First-principles data

| Crystal | Space group | System | Theory | Remark | Result |
|---|---|---|---|---|---|
| Tl5HF4 | C2/m, monoclinic | - | PBEsol | doubtful | mean electron effective mass 0.38 m_e |
| Zr4V5 | I4/mmm, tetragonal | - | PBEsol | - | density of states within about 0.2 eV of the Fermi level 1.482 states/eV per atom; spin polarisation near the Fermi level -1.45 %; largest spin moment on one atom 0.374 μB |
| rhombohedral NiLa2MnO6 | R-3, rhombohedral | - | r2SCAN | - | shear modulus (Hill average) 75.87 GPa; Young's modulus (Hill average) 199.9 GPa; elastic constant C11 278.6 GPa; elastic constant C12 147.6 GPa; elastic constant C13 121.2 GPa; elastic constant C33 304.9 GPa |
| AuIF6 | Immm, orthorhombic | - | optB88-vdW | - | lowest optical phonon at the zone centre (negative if imaginary) -56.05 cm⁻¹ |
| Co2Ag2Ir3 | Cm, monoclinic | - | PBEsol | - | volume 13.8 Å³/atom |
| Ga7P2Bi2Sb3 | R3m, rhombohedral | - | r2SCAN | - | volume 27.1 Å³/atom |
| SrVFeP2 | I-4m2, tetragonal | - | HSE06 | doubtful | theoretical band gap 0.00 eV |
| ordered Cd0.6Zn0.4S0.4Te0.6 | Imm2, orthorhombic | - | PBEsol+SOC | - | volume 27.5 Å³/atom |
| KGaSe2 | I-42d, tetragonal | - | MS2 | - | hole mass (harmonic mean over directions) 0.658 m_e |
| In5Ga2PSb6 | R3m, rhombohedral | (0001)-plane biaxial strain: +2% | r2SCANh | - | theoretical smallest direct gap 0.177 eV |
| SrNi2Pb2 | I4/mmm | - | HSE06 | - | density of states within about 0.2 eV of the Fermi level 0.458 states/eV per atom |
| MgLa2 | I4/mmm, tetragonal | external pressure of 1.5 GPa | BEEF-vdW | - | volume 32.0 Å³/atom |
| ordered CdGe0.5Si0.5N2 | I-42m, tetragonal | - | TASK | - | hole mass (harmonic mean over directions) 1.364 m_e |
| SrHfSe3 | Cmcm, orthorhombic | - | PBEsol | - | mean electron effective mass 0.22 m_e |
| Ti2Ru2CoCuAl2 | P-4m2, tetragonal | P-4m2 ordering, 33% unlike pairs | MACE-MPA-0 (machine-learned potential) | - | volume 13.6 Å³/atom |
| TiRuIr2 | P4/mmm, tetragonal | - | SCAN | - | density of states within about 0.2 eV of the Fermi level 0.907 states/eV per atom; mean Fermi velocity 4.508 10⁵ m/s |